IrNb8 [I4/mmm], (100) surface, 19.4 Å thick film | DFT-r2SCAN | mean distance to the nearest neighbour 2.773 Å | distance between the film's outermost nuclei 17.72 Å | shortest distance between two atoms 2.673 Å
Sn4Au5 [I4/m], (110) surface, 14.4 Å thick film | DFT-PBEsol | mean distance to the nearest neighbour 2.716 Å | distance between the film's outermost nuclei 12.70 Å | shortest distance between two atoms 2.653 Å
HfGa2 [Cmmm], (100) surface, 7.9 Å film | DFT-r2SCAN | mean distance to the nearest neighbour 2.754 Å | distance between the film's outermost nuclei 6.399 Å | shortest distance between two atoms 2.705 Å
uranium diarsenide (UAs2) [P4/nmm], (100) surface, 3.9 Å thick film | DFT-PBEsol | mean distance to the nearest neighbour 2.732 Å | distance between the film's outermost nuclei 2.463 Å | shortest distance between two atoms 2.732 Å